Calculated properties

MS1 predicts that SnMgSeTe [P6₃mc] has an electron effective mass of 0.34 electron masses. revTPSS gives NaAgS [P4/nmm] an electron effective mass of 0.12 electron masses.